GaCuOS(001) slab in P21/c, slab thickness = 14.7 Å by HLE16 → electron affinity 4.82 eV
Al3GaIn3P7 in Imm2, neutral indium-on-aluminum antisite defect (site 1 of 3), 28-atom supercell by r²SCAN → mean outward shift of the defect site's first shell of neighbours 0.136 Å, largest shift of a host atom 0.142 Å
Zr5Si3 in Fmmm, molybdenum substituting for zirconium (14-fold site), 1 out of 20 by r2SCAN+SOC → substitution energy 0.16 eV
Mo3TiS5Se3 in P3m1 by GFN1-xTB (tight binding) (remark: doubtful: it relaxed to a cell whose proportions differ from the given one's by over 8%) → density of states within about 0.4 eV of the Fermi level 0.219 states/eV per atom
ordered Mg2.5Zn0.5Ga2(110) slab in P4/mmm, slab thickness = 9.3 Å by r2SCAN+SOC (remark: doubtful: it includes the strain energy of another functional's geometry) → surface energy 0.68 J/m²
ordered In0.6Al0.4P0.6As0.4(100) slab in Imm2, slab thickness = 4.1 Å by HSE → electron affinity 3.34 eV
Hf4Zr4C4N in C2/m by r²SCAN → density 9.461 g/cm³, mean distance to the nearest neighbour 2.270 Å, lattice constant a 11.26 Å, lattice constant b 6.606 Å, lattice constant c 6.602 Å, β of the conventional cell 125.3 °
Ti2MgCaO6 in R3, silver substituting for magnesium, 1 out of 4 by r²SCAN → net spin moment of the cell 1 μB, largest spin moment on one atom 0.428 μB
GeSi4C2 in Cm, neutral silicon vacancy (site 7 of 8), 42-atom supercell by GGA-PBEsol → density of states within about 0.4 eV of the Fermi level 0.211 states/eV per atom
argutite (germania), beryllium substituting for germanium, 1 out of 8 by GGA-PBEsol (remark: doubtful: the moment doesn't fit the electron count, so bands are partly filled on this k-mesh) → net spin moment of the cell 0.862 μB, largest spin moment on one atom 0.106 μB
Cs2SiF6 in Fm-3m, Ga substituting for Si, 1 in 4 by LDA → net spin moment of the cell 0.998 μB, largest spin moment on one atom 0.122 μB
ZnAu2Ni in P4/mmm, neutral zinc vacancy, 32-atom host supercell, chemical potentials taken from the elemental phases by HSE (remark: doubtful: it includes the strain energy of another functional's geometry) → defect formation energy 1.50 eV
W3SeS4Te in Cm by HSE06+D3 → calculated band gap 1.43 eV
NbTeSe in Cm by HSE06+D3(BJ) (remark: doubtful: this method may have relaxed the cell to another structure than the given one) → energy of formation -0.75 eV per atom
Hf3CaN4 in P63/mmc, sodium substituting for calcium, 1 out of 6 by r²SCAN → density of states within about 0.4 eV of the Fermi level 0.216 states/eV per atom
NbTiHf2N4(11-20) slab in R3m, slab thickness = 4.7 Å by GGA-PBEsol → work function 3.62 eV
AuSc, film with its surfaces parallel to the (110) planes, around 14 angstroms thick, outermost scandium swapped out for titanium by HSE → calculated band gap 0.00 eV
Zn2Cd5Se7 in Cm by PBEsol+D3 → calculated widest gap near the Fermi level 0.462 eV, calculated gap between filled and empty levels 0.462 eV
ZnCaAsH in R-3m, neutral arsenic-on-zinc antisite defect, 56-atom supercell by GGA-PBEsol → calculated widest gap near the Fermi level 0.246 eV, calculated gap between filled and empty levels 0.025 eV
PbSnTi4Ta2 in C2 by SevenNet-0 (machine-learned potential) → energy of formation -0.12 eV per atom
GeBi2Te4 in R-3m, palladium substituting for germanium, 1 out of 4 by r2SCAN+rVV10 → net spin moment of the cell 2 μB, largest spin moment on one atom 0.625 μB
Cu2Ca3O5(010) slab in Immm, slab thickness = 5.7 Å by SevenNet-0 (machine-learned potential) → surface energy 1.10 J/m²
Pt5Se9Te in Cm, sheet, 2 layers by HSE06+D3(BJ) → calculated smallest direct gap 0.897 eV
SnZnBa2(110) slab in Fm-3m, slab thickness = 5.8 Å by GGA-PBEsol → mean distance to the nearest neighbour 3.378 Å, distance between the film's outermost nuclei 3.262 Å, shortest distance between two atoms 3.356 Å
Pt2PdTa3 in P4/mmm by r²SCAN → calculated band gap 0.00 eV
FeLiCs2Cl6 in Fm-3m by r²SCAN (remark: not the ground state) → net moment 0.50 μB per atom
2H-elemental silver, molybdenum substitutional, 1 out of 36 by r²SCAN → spin polarisation near the Fermi level 1.34 %
chalcopyrite cadmium silicon phosphide, nickel substituting for cadmium, 1 out of 10 by PBEsol+DMFT → largest lasting moment of a d shell in the paramagnet 0.182 μB, largest instantaneous moment of a d shell 0.903 μB
Ni3CuAuZr in R3m by r²SCAN → energy of mixing from ZrAuCu4 and ZrAuNi4 in the F-43m structure -2.073 meV/atom
Al2IrLa in R3m by GGA-PBEsol → calculated band gap 0.00 eV
Hf4SnC2Se in P-6m2, S substituting for Se, 1 in 4 by PET-MAD-S 1.6 (machine-learned potential) → substitution energy -0.71 eV
Cu2Sb-type manganese aluminum germanide, neutral manganese vacancy, 24-atom supercell by GGA-PBEsol → density of states within about 0.4 eV of the Fermi level 0.473 states/eV per atom, spin polarisation near the Fermi level -20.16 %, net spin moment of the cell 12.8 μB, largest spin moment on one atom 2.197 μB